Simulation summary

GGA-PBE gives MgTiO3 (space group I4/mcm) an a of 5.313 Å, a c of 7.534 Å, a density of 3.753 g/cm^3, an average nearest-neighbor distance ⟨d$_{NN}$⟩ of 1.998 Å and a shortest distance between titanium and a neighbouring atom of 1.884 Å. Experimentally, MgTiO3 (R-3) has a density of 3.85 g/cm³.